First-principles data

| Crystal | Symmetry | System | Method | Remark | Result |
|---|---|---|---|---|---|
| monoclinic ZrO2 | #14 | Co replacing Zr (CoZr), total magnetic moment 4 μB for q = -1 and 3 μB for q = -2 | r2SCAN meta-GGA | such energies were too low in their lab check | vertical emission energy if radiative (electron capture at charge -1) 1.57 eV; vertical photoionization energy (electron release from charge -2) 3.20 eV |
| the aqueous cleavage of the Si-O bond of Si(OH)3-OSi(OH)3 (a cluster model of SiO2) by F⁻ | - | 6 further explicit waters, etchant at 1 mol/L, associative path | ωB97M-V/SMD//B3LYP-D4 | this method missed its lab check | Gibbs energy of the reactant complex relative to the separated reactants (25 °C) -19.7 kJ/mol; Gibbs energy of the first transition state relative to the separated reactants (Si-F forms, 25 °C) 15.5 kJ/mol; Gibbs energy of the intermediate relative to the separated reactants (adduct, 25 °C) 9.0 kJ/mol; Gibbs energy of the second transition state relative to the separated reactants (Si-O breaks, 25 °C) 34.2 kJ/mol; Gibbs energy of the product complex relative to the separated reactants (25 °C) 6.4 kJ/mol |
| amorphous 1:2:1 indium-gallium-zinc oxide | - | O atom (bonded to 3 Ga; 2.93 Å from the defect) at interstitial H (charge +1; as a hydroxyl; nearest metals Ga at 2.4 Å, In at 2.6 Å, In at 2.7 Å, In at 2.9 Å and In at 3.0 Å) | r2SCAN meta-GGA | such values missed their lab check; a learned potential made the glass | quadrupole coupling C_Q of ¹⁷O 5.52 MHz; field-gradient asymmetry η 0.78 |
| Mo(CO)₃(ads) on Mo(110) | - | - | RPBE//rev-vdW-DF2 | the same calculation in rev-vdW-DF2 missed its lab check | formation energy (against Mo(s), CH4(g), H2O(g) and H2(g)) 4.09 eV |
| β-Si3N4 | #176 | S replacing N (SN), nitrogen site having 3 silicon neighbours, mean distance 1.74 Å, excess of spin-up over spin-down worth 1 μB at charge -2 and 0 μB at charge -3, charge -3 relaxed to a metastable form | r2SCAN meta-GGA | it has rearranged away from the named sites; one charge is never the lowest (negative U); such energies were too low in their lab check | vertical photoionization energy (electron release from charge -3) 2.07 eV; vertical emission energy if radiative (hole capture at charge -3) 2.92 eV; vertical photoionization energy (hole release from charge -2) 4.94 eV |
| Si3H8* + Br* -> SiH3SiH2SiH2* + HBr* step on the Si-terminated Mo3Si(110) slab | - | - | harmonic transition-state theory on optB88-vdW//rev-vdW-DF2 | the same calculation in rev-vdW-DF2 missed its lab check on barriers | log10 of the forward rate constant in s⁻¹ (200 °C, per site at unit coverages) 1.2; log10 of the forward rate constant in s⁻¹ (300 °C, per site at unit coverages) 3.1; log10 of the forward rate constant in s⁻¹ (400 °C, per site at unit coverages) 4.5 |
| GaAs | - | Ni replacing Ga (NiGa), total magnetic moment 2 μB for q = -1 and 1 μB for q = -2 | HISS | such values missed their lab check | relaxation energy (charge -1, from the geometry of charge -2) 0.14 eV; Huang Rhys factor (charge -1, from the geometry of charge -2) 8.6; effective phonon energy (charge -1, along the -1/-2 configuration coordinate) 16 meV; relaxation energy (charge -2, from the geometry of charge -1) 0.13 eV; Huang Rhys factor (charge -2, from the geometry of charge -1) 8.1; effective phonon energy (charge -2, along the -1/-2 configuration coordinate) 15 meV |
| clean TiN(100) surface | - | reaction MoCl5 → MoCl4* + Cl* at a full inhibitor layer of thiophene (bound by thiophene → C4H3S* + ½ H2; 3.9 per nm²), surface cell area 1.78 nm², p = 10 Pa | transition-state theory on optB88-vdW//r2SCAN+rVV10 | not checked against measurements; no saddle was found; the product can fall back, so it assumes a further step that takes 1 s; the products lie above the transition state; with estimated vibrations | log10 of the net rate per site in s⁻¹, ignoring competing reactions (250 °C) -7.5; log10 of the net rate per site in s⁻¹, ignoring competing reactions (400 °C) -5.8; log10 of the net rate per site in s⁻¹, ignoring competing reactions (550 °C) -5.4 |
| Ru(0001), with a quarter layer of O in hcp hollows (2×2) | - | C atom (bonded to N and 2 C; 2.1 Å above the adsorbate-free surface's top heavy atom) of intact adsorbed benzotriazole, coverage 0.99 per nm² | r2SCAN ΔSCF on r2SCAN+rVV10 geometries | its lab check passed, but had no case like this | core-level C 1s binding energy (from the Fermi level, calibrated to one measured line) 285.37 eV |
| 180° domain boundary on (11-20) in wurtzite BeO | - | {11-20} inversion domain boundary, biaxially strained by -2% in the plane normal to [0001] | HSE06 on r2SCAN+rVV10 geometries | not checked against measurements; small changes of the gap are unreliable | calculated band gap (of a single domain, on the supercell's k-mesh) 9.96 eV; calculated band gap (with the walls, on the supercell's k-mesh) 9.98 eV; valence band edge relative to a single domain's -0.03 eV; conduction band edge relative to a single domain's 0.00 eV |
| W | #229 | H_i at the pure screw dislocation, b = (1/2)⟨111⟩,, dislocation with b = 1/2⟨111⟩ lying along ⟨111⟩, defect–image distance 8.2 Å along the line | RPBE on PBEsol geometries | the same calculation in r2SCAN missed its lab check | binding energy to the dislocation (positive if they attract) 0.46 eV |
| alpha-quartz SiO2 | P3221 | interstitial N, charge +1, C1 symmetry, atom: the defect's N, with 1 O and 2 Si as neighbours | r2SCAN meta-GGA | - | on-site force constant (stiffest axis, with all other atoms held) 72.1 eV/Å²; on-site force constant (middle axis, with all other atoms held) 31.3 eV/Å²; on-site force constant (softest axis, with all other atoms held) 11.0 eV/Å² |